DFT results

Calculations on interstitial K in In4AsP3 (P-43m) (an ordered alloy) with r2SCAN+rVV10 yield a d_min(K–In), q = +1 of 2.88 Å.